tetragonal platinum silicide (Pt12Si5) (space group P4/n) by r²SCAN => stiffness coefficient c16 0.9 GPa
orthorhombic strontium silver antimonide (SrAgSb2) (space group Pnma) by r²SCAN+rVV10 => position of the reflectivity dip 450 nm, reflectance at the dip 30 %
BaMo3(BO3)4 (space group C2) by r²SCAN+U => average partial charge on barium by Bader partitioning 1.64 e, average partial charge on molybdenum by Bader partitioning 2.19 e, average partial charge on boron by Bader partitioning 2.42 e, average partial charge on oxygen by Bader partitioning -1.49 e
orthorhombic Ba2GeTeSe5 (space group Cmc2_1) by HSE => theoretical energy gap 0.00 eV